Relaxed structures from a DFT study of the aqueous cleavage of the Si-C bond of SiF3-CH2Si(OH)3 (a cluster model of SiC or SiCO) by HF2⁻; 3 further explicit waters

They can include metastable forms and fragments. Learned potentials proposed many of the starting structures.

The reactants' complex (1 C, 5 F, 12 H, 6 O and 2 Si atoms, charge -1, singlet), relaxed in B3LYP-D4 in a continuum of water:
26
pbc="F F F"
O -1.81 -0.457 1.228
Si -1.905 0.267 -0.233
O -3.41 0.931 -0.221
O -1.811 -0.762 -1.497
C -0.571 1.569 -0.419
Si -0.343 2.801 0.887
F 0.988 3.673 0.725
F -0.279 2.217 2.372
F -1.53 3.875 0.924
F 0.589 -1.117 2.02
F 2.123 0.437 1.265
O 2.61 -0.069 -1.377
O 0.751 -3.312 0.508
O 0.566 -1.897 -1.861
H -0.913 -0.721 1.563
H -3.754 1.31 -1.043
H -0.917 -1.179 -1.681
H -0.757 2.119 -1.359
H 0.39 1.045 -0.546
H 1.424 -0.27 1.619
H 3.482 -0.483 -1.464
H 2.512 0.118 -0.417
H 0.683 -2.541 1.122
H -0.039 -3.845 0.686
H 0.629 -2.47 -1.059
H 1.291 -1.239 -1.742

The products' complex (1 C, 5 F, 12 H, 6 O and 2 Si atoms, charge -1, singlet), relaxed in B3LYP-D4 in a continuum of water:
26
pbc="F F F"
O 0.779 -0.617 -2.274
Si 0.684 1.015 -2.083
O 1.551 1.457 -0.726
O -0.847 1.509 -1.767
C 1.313 1.834 -3.605
Si -1.84 -1.499 0.76
F -1.513 -2.971 1.506
F -3.302 -1.372 1.589
F -2.073 0.075 0.126
F -2.578 -2.212 -0.57
F -0.312 -1.568 -0.027
O -0.987 -0.664 2.193
O 0.346 1.545 1.741
O 0.681 -2.13 3.65
H 0.403 -1.128 -1.524
H 2.47 1.157 -0.65
H -1.339 1.016 -1.073
H 1.248 2.929 -3.511
H 2.367 1.566 -3.781
H -0.362 -1.238 2.723
H 0.728 1.526 -4.486
H -0.496 0.194 1.986
H -0.25 2.31 1.717
H 1.239 -2.702 3.1
H 1.307 -1.565 4.131
H 0.784 1.533 0.856

An intermediate (1 C, 5 F, 12 H, 6 O and 2 Si atoms, charge -1, singlet), relaxed in B3LYP-D4 in a continuum of water:
26
pbc="F F F"
O 0.661 -1.236 -1.952
Si -0.417 -0.974 -0.715
O -1.24 -2.369 -0.485
O -1.533 0.146 -1.162
C 0.62 -0.484 0.742
Si -0.176 0.509 2.102
F -0.858 -0.894 2.859
F 0.623 0.822 3.499
F -1.695 1.123 1.996
F -0.772 2.557 -2.119
F 0.415 2.018 1.479
O 2.674 0.669 -2.138
O 1.305 2.661 -0.975
O -2.815 -2.39 1.725
H 0.314 -1.496 -2.82
H -1.859 -2.432 0.287
H -1.254 1.028 -1.496
H 1.008 -1.424 1.17
H 1.481 0.077 0.347
H 3.44 0.35 -1.637
H 0.166 2.63 -1.624
H 2.025 -0.071 -2.111
H 1.081 2.408 -0.051
H -2.176 -1.89 2.277
H -2.886 -3.261 2.145
H 1.868 1.923 -1.345

An intermediate (1 C, 5 F, 12 H, 6 O and 2 Si atoms, charge -1, singlet), relaxed in B3LYP-D4 in a continuum of water:
26
pbc="F F F"
O -0.505 -2.906 1.827
Si -0.002 -1.354 1.547
O 0.795 -0.837 2.904
O 1.082 -1.659 0.311
C -1.279 -0.132 1.079
Si -0.656 1.698 0.891
F -2.17 2.357 1.337
F -0.082 1.736 2.536
F -1.138 1.751 -0.823
F 0.961 1.155 0.374
F -0.065 3.289 0.689
O -0.088 0.41 -2.688
O 2.257 1.126 -1.948
O -0.147 -2.072 -2.115
H -1.181 -3.039 2.508
H 0.674 0.127 3.027
H 1.51 -0.837 0.014
H -2.057 -0.144 1.861
H -1.767 -0.467 0.149
H 0.892 0.677 -2.535
H 2.557 1.986 -2.283
H -0.581 0.912 -1.959
H 1.916 1.294 -1.038
H 0.282 -2.067 -1.224
H -1.048 -2.402 -1.966
H -0.158 -0.602 -2.475
